Within RPBE on rescaled r²SCAN geometries, an interstitial B atom in tetragonal molybdenum disilicide (I4/mmm, #139) (p(B2H6) = p(H2) = 1 bar, assuming no compound formation) (remark: not checked against measurements) is found to have a log₁₀ solubility of B (B/host atomic ratio) at 100 °C of -22.1, a log₁₀ solubility of B (B/host atomic ratio) at 400 °C of -10.1 and a log₁₀ solubility of B (B/host atomic ratio) at 800 °C of -4.4.
Within r²SCAN, an interstitial B atom in tetragonal dititanium nitride (P42/mnm, #136) (p(B2H6) = p(H2) = 1 bar, assuming no compound formation) (remark: not checked against measurements; beyond the dilute limit, so only a formal value) is found to have a log₁₀ solubility of B (B/host atomic ratio) at 100 °C of -1.4, a log₁₀ solubility of B (B/host atomic ratio) at 400 °C of 1.7 and a log₁₀ solubility of B (B/host atomic ratio) at 800 °C of 3.4.